Cs2Sn2Br4ClI (#38) was studied in DFT-PBEsol, where its electron effective mass equals 0.12 m_e. GeSi5 (#44) (P = 6 GPa) was studied in GFN1-xTB (tight binding), where its volume equals 21.1 Å³/atom. Ta3OsRu2Fe3Zn3 (#44) was studied in hybrid DFT (HSE06), where its magnetic moment equals 0.46 μB/atom. Ti2B (#160) was studied in DFT-PBEsol, where its volume equals 12.9 Å³/atom. Mn2FeSi (#216) (lattice fixed to that of Mn2FeGe) was studied in DFT (r2SCAN) (remark: without LO-TO splitting), where its highest zone-center phonon equals 305 cm-1. LuRu (Pm-3m) was studied in DFT (LDA), where its density of states within about 0.4 eV of the Fermi level equals 0.952 states/eV per atom. CaAlGaPo4 (#23) was studied in DFT (r2SCAN), where its lowest optical phonon at the zone centre (negative if imaginary) equals 35.77 cm⁻¹. Mg3ZnTi2O8 (#166) was studied in DFT (r2SCAN), where its formation energy equals -2.96 eV/atom.